| Formula | Method | Energy relative to the diamond structure [meV/atom] |
|---|---|---|
| hexagonal diamond Si | SCC-DFTB (tight binding) | 9.84 |